Computed values

Task: estimate the PBEsol on HSE06 geometries result for a Mg atom occupying a Sn lattice site in rutile tin(IV) oxide [P4_2/mnm] (charge +1, spin 3/2, about Cs symmetry, nucleus: Sn with 6 O at 2.01 to 2.16 Å, 2.16 Å from the atom with the most spin, mean of 2 alike) (remark: a lower, rearranged state exists; the ground state is unsure; not a gapped ground state in this method).
Answer: atomic spin population (Voronoi partitioning) -0.006 electrons

Q: What does DD-r2SCAN give for a Pt atom occupying a Ga lattice site in monoclinic indium gallium zinc oxide [P2/m] (cation-ordered supercell, global-minimum configuration found per charge state) (remark: not checked against measurements)?
A: The charge-state transition level (+/0) referenced to the VBM is 1.73 eV, the pressure coefficient of ε(+1/0) − EV is -6 meV/GPa and the pressure dependence of the (+1/0) level depth below EC, d(EC − ET)/dP is 29 meV/GPa.

Task: estimate the harmonic transition-state theory on optB88-vdW//rev-vdW-DF2 result for CHCHC(a) → CHC(a) + CH(a) on oxygen-precovered rhodium (111) at 7.9 O nm⁻² (A = 1.01 nm²) (remark: the same calculation in rev-vdW-DF2 missed its lab check on clean surfaces' barriers; the layer rearranges into a higher form than its reference, and a lower one may exist; the search may have missed a lower arrangement of the layer).
Answer: log10 of the forward rate constant in s⁻¹ at 200 °C -1.9, log10 of the forward rate constant in s⁻¹ at 300 °C 0.8, log10 of the forward rate constant in s⁻¹ at 400 °C 2.7 and log10 kb (s⁻¹ per site, unit coverages) at 300 °C 3.9

Task: estimate the r2SCAN+rVV10 result for pseudomorphic Al on monolayer WS2.
Answer: biaxial coherency strain relative to the film's own unstrained face-centered cubic (111) plane (positive in tension) 12.4 %

Q: What does HSE06 on r2SCAN+rVV10 geometries give for niobium- and nitrogen-doped HfO2 in the nonpolar Pbcn o-phase (6.25% of cation sites and 3.12% of anion sites, respectively) (cell and ions relaxed to zero stress, single Hf30Nb2O62N2 SQS cell) (remark: not checked against measurements)?
A: The theoretical band-gap energy (counting any defect levels) is 4.87 eV.

Q: What does HSE06 give for an O vacancy with added Cl near the interface of orthorhombic Hf0.5Zr0.5O2(100) on amorphous SiO2 (in o-Hf0.5Zr0.5O2, 0.7 Å away from interface 1) (remark: one site in one model)?
A: The total spin magnetization in charge state +1 is 0.00 μB, the shortest bond length of the Cl atom, to Zr, charge state +1 is 2.402 Å and the IAO charge on the chlorine atom (q = +1) is -0.15 e.

Q: What does HSE06-D3(BJ)//r2SCAN+rVV10 give for the reaction [CH3O3S]* + HfCl4 → Cl* + [CH3O3S]HfCl3 at a full inhibitor layer of methanesulfonic acid (bound by MeSO3H + OH* → CH3SO3* + H2O; 3.4 per nm²), less one molecule per cell, on amorphous SiO2 surface bearing 4.1 OH groups per nm² (supercell area of 1.45 nm²) (remark: not checked against measurements; one patch of a glass that a learned potential made; the slab has a lower form)?
A: The reaction energy before product desorption, relative to the separated reactants is -0.80 eV.

Task: estimate the LAK ΔSCF on r2SCAN geometries result for an O atom (neighbours Ga at 1.90 Å (which has 4 O), Ga at 1.99 Å (4 O), In at 2.19 Å (5 O), In at 2.54 Å (5 O); 2.11 Å from the defect) at an O vacancy (charge +2; the missing O was bonded to 3 In; nearest metals In at 2.3 Å, In at 2.4 Å, In at 2.7 Å, Ga at 3.0 Å and Zn at 3.1 Å) in amorphous phase of In-Ga-Zn-O with 4:2:3 cation stoichiometry (remark: not checked against measurements; a learned potential made the glass; includes a lasting rearrangement of the glass; without the cell's charged background, about 0.2 eV higher per unit of positive charge).
Answer: O 1s BE shift vs. mean O BE of the defect-free film 0.69 eV

Task: estimate the LAK on r2SCAN geometries result for a Ga atom (neighbours O at 1.78, 1.89, 1.89 and 1.90 Å; nearest metal Zn at 2.79 Å; 4.5 Å from the defect) at an O vacancy holding one H (charge 0; as H on metal; the missing O was bonded to 5 Zn; nearest metals Zn at 2.0 Å, Zn at 2.2 Å, Zn at 2.2 Å, Zn at 2.4 Å and Zn at 2.4 Å) in amorphous Ga-Zn oxide (Ga:Zn = 1:5) (remark: not checked against measurements; a learned potential made the glass; it may ionize in a larger cell; the isotropic part lacks core polarization; this form is never the stable one in HSE06).
Answer: isotropic hyperfine coupling a_iso of gallium-69 146 MHz, smallest-magnitude ⁶⁹Ga A-tensor principal value 142 MHz, ⁶⁹Ga hyperfine principal value (intermediate in magnitude) 142 MHz and principal value of A(⁶⁹Ga) with the largest magnitude 155 MHz

Q: What does PBEsol on HSE06 geometries give for Zn on a lattice site complexed with a Fe interstitial in elemental silicon (charge 0, spin 2, about Cs symmetry, nucleus: Si with 4 Si at 2.34 to 2.41 Å and 1 Fe at 2.48 Å, 2.48 Å from the atom with the most spin, mean of 2 alike)?
A: The atomic spin population (Voronoi partitioning) is 0.073 electrons.

Q: What does r2SCAN give for diffusion of interstitial Br in α-aluminum(III) oxide [R-3c] (path: the lowest for long-range travel, charge +1) (remark: not checked against measurements)?
A: The migration barrier is 1.53 eV.

Task: estimate the r2SCAN result for a N interstitial in molybdenum (in the energetically most favorable arrangement on its migration route) (remark: the same calculation in PBEsol missed its lab check).
Answer: relaxation volume ΔV_rel 7.9 Å3